First-principles data

formula & system & method & weight of Cl-centered 3p orbitals in the vertical-ionization hole orbital [%] & rms radius of the hole orbital for vertical ionization [Å] \\
\hline
gaseous YCl3(thf) & name: trichloro(tetrahydrofuran)yttrium & ωB97M-V//ωB97X-D3(BJ) & 99 & 2.6 \\